Crystal, Space group, System, Method, Result, experiment
Ag2Cl6LiP, R3, (0001)-plane biaxial strain: -2%, HSE06+D3, a-axis length 6.988 Å; c-axis lattice parameter 23.21 Å; theoretical density 2.366 g cm⁻³; mean distance to the closest neighbouring atom 2.189 Å; d_min(Cl–first shell) 2.021 Å; longest Cl bond length in the first coordination shell 2.563 Å, -
ordered Cd0.4Hg0.6S0.4Se0.6, Cm, (100)-plane biaxial strain: -1.2%, r2SCAN, a-axis length 14.26 Å; lattice parameter b 4.245 Å; c-axis lattice parameter 10.38 Å; theoretical density 6.779 g cm⁻³; mean distance to the closest neighbouring atom 2.588 Å; d_min(S–first shell) 2.540 Å, -
RhSn, Pnma, (100)-plane biaxial strain: -2.4%, r2SCAN, a-axis length 5.979 Å; lattice parameter b 3.812 Å; c-axis lattice parameter 6.448 Å; theoretical density 10.02 g cm⁻³; mean distance to the closest neighbouring atom 2.642 Å; d_min(Rh–first shell) 2.642 Å, -
TaW3Se8, P-6m2, -0.8% biaxial strain in the (0001) plane, r²SCAN+rVV10, a-axis length 3.320 Å; c-axis lattice parameter 26.27 Å; theoretical density 9.035 g cm⁻³; mean distance to the closest neighbouring atom 2.545 Å; d_min(Se–first shell) 2.537 Å; longest Se bond length in the first coordination shell 2.567 Å, -
ordered Mg0.8Zn0.2S0.2Se0.8, P1, uniaxially strained by -1% along [001], HSE06, a-axis length 5.856 Å; lattice parameter b 7.156 Å; c-axis lattice parameter 7.079 Å; theoretical density 3.423 g cm⁻³; mean distance to the closest neighbouring atom 2.467 Å; d_min(S–first shell) 2.374 Å, -
NbCu3Al8, C222, at 12 GPa, r2SCAN, a-axis length 5.041 Å; lattice parameter b 8.643 Å; c-axis lattice parameter 7.911 Å; theoretical density 4.812 g cm⁻³; mean distance to the closest neighbouring atom 2.481 Å; avg. NN distance at the Nb site (10 neighbors) 2.560 Å, -
FeNi5, Cmmm, uniaxially strained by +4.5% along [001], PBEsol, a-axis length 3.427 Å; lattice parameter b 10.24 Å; c-axis lattice parameter 3.646 Å; theoretical density 9.067 g cm⁻³; mean distance to the closest neighbouring atom 2.409 Å; d_min(Fe–first shell) 2.404 Å, -
MgPb3Se2Te2, Cmmm, -, r2SCAN, a-axis length 8.780 Å; lattice parameter b 12.59 Å; c-axis lattice parameter 4.363 Å; theoretical density 7.293 g cm⁻³; mean distance to the closest neighbouring atom 3.050 Å, -
CaFeOTe, P21/m, (001)-plane biaxial strain: -2%, r2SCAN, a-axis length 4.009 Å; lattice parameter b 6.186 Å; c-axis lattice parameter 6.698 Å; theoretical density 5.019 g cm⁻³; mean distance to the closest neighbouring atom 2.279 Å; d_min(Ca–first shell) 2.285 Å, -
LaLu2TaO7, Cmcm, -, r2SCAN, a-axis length 7.480 Å; lattice parameter b 10.47 Å; c-axis lattice parameter 7.533 Å; theoretical density 8.804 g cm⁻³; mean distance to the closest neighbouring atom 2.086 Å, -
Au2GeSe3, Cmc21, +0.75% biaxial strain in the (100) plane, r²SCAN+D3(BJ), a-axis length 11.62 Å; lattice parameter b 8.296 Å; c-axis lattice parameter 6.401 Å; theoretical density 7.570 g cm⁻³; mean distance to the closest neighbouring atom 2.392 Å; d_min(Au–first shell) 2.435 Å, -
S5TeTiW2, Cm, (001)-plane biaxial strain: -0.5%, HSE06+D3, a-axis length 15.98 Å; lattice parameter b 3.231 Å; c-axis lattice parameter 7.487 Å; theoretical density 6.586 g cm⁻³; mean distance to the closest neighbouring atom 2.413 Å; d_min(Te–first shell) 2.710 Å, -
ReSSe5W2, Cm, (001)-plane biaxial strain: -3%, r²SCAN+D3(BJ), a-axis length 5.507 Å; lattice parameter b 9.475 Å; c-axis lattice parameter 6.851 Å; theoretical density 9.435 g cm⁻³; mean distance to the closest neighbouring atom 2.450 Å; d_min(Re–first shell) 2.359 Å, -
Ga2InS4, Pm, -, r²SCAN+D3(BJ), "a-axis length 6.434 Å; lattice parameter b 3.611 Å; c-axis lattice parameter 12.31 Å; theoretical density 4.488 g cm⁻³; mean distance to the closest neighbouring atom 2.389 Å; ∠(a, c) of the conventional cell 98.41 deg", -
TaTiSi4, P2/c, -, r2SCAN, "a-axis length 4.785 Å; lattice parameter b 8.293 Å; c-axis lattice parameter 4.917 Å; theoretical density 6.654 g cm⁻³; mean distance to the closest neighbouring atom 2.533 Å; ∠(a, c) of the conventional cell 119.2 deg", -
rock-salt YN, Fm-3m, -0.5% biaxial strain in the (111) plane, HSE06, a-axis length 4.869 Å; theoretical density 5.922 g cm⁻³; mean distance to the closest neighbouring atom 2.435 Å; d_min(Y–first shell) 2.435 Å; longest Y bond length in the first coordination shell 2.435 Å; lattice strain perpendicular to the (111) planes 0.230 %, "unstrained YN (Fm-3m): density = 5.9 g/cm³; unstrained YN (NaCl type, Fm-3m): a = 4.877 Å (296 K)"
Co3Ni3Ru, R3m, -, r2SCAN, a-axis length 2.527 Å; c-axis lattice parameter 42.82 Å; theoretical density 9.550 g cm⁻³; mean distance to the closest neighbouring atom 2.473 Å, -
CrMo5Ta6, Immm, (010)-plane biaxial strain: +1.5%, r2SCAN, a-axis length 4.586 Å; lattice parameter b 6.314 Å; c-axis lattice parameter 13.78 Å; theoretical density 13.47 g cm⁻³; mean distance to the closest neighbouring atom 2.767 Å; d_min(Cr–first shell) 2.761 Å, -
AgAl2LiSe4, I-42m, -, PBEsol, a-axis length 5.521 Å; c-axis lattice parameter 12.23 Å; theoretical density 4.318 g cm⁻³; mean distance to the closest neighbouring atom 2.447 Å, -
Co7W, Fm-3m, -, PBEsol, a-axis length 7.032 Å; theoretical density 11.39 g cm⁻³; mean distance to the closest neighbouring atom 2.486 Å; d_min(W–first shell) 2.486 Å; longest W bond length in the first coordination shell 2.486 Å, -
Al3Cu2HfNiSc2, Amm2, (001)-plane biaxial strain: +1.2%, r2SCAN, a-axis length 3.703 Å; lattice parameter b 11.89 Å; c-axis lattice parameter 6.684 Å; theoretical density 6.040 g cm⁻³; mean distance to the closest neighbouring atom 2.584 Å; d_min(Ni–first shell) 2.470 Å, -
BiNbO4, Cmc21, uniaxially strained by +1% along [010], r2SCAN, a-axis length 3.911 Å; lattice parameter b 15.24 Å; c-axis lattice parameter 5.632 Å; theoretical density 7.239 g cm⁻³; mean distance to the closest neighbouring atom 2.016 Å; d_min(Nb–first shell) 1.851 Å, unstrained BiNbO4 (phase not stated): density = 7.297 g/cm³ (from XRD lattice parameters)
Sr2NiO2Br2, I4/mmm, spins ferromagnetic, rev-vdW-DF2, a-axis length 3.911 Å; c-axis lattice parameter 17.94 Å; theoretical density 5.153 g cm⁻³; mean distance to the closest neighbouring atom 2.476 Å, -
AsMoP, Pca21, (001)-plane biaxial strain: -1%, r2SCAN, a-axis length 11.35 Å; lattice parameter b 6.416 Å; c-axis lattice parameter 5.180 Å; theoretical density 7.110 g cm⁻³; mean distance to the closest neighbouring atom 2.341 Å; d_min(P–first shell) 2.190 Å, -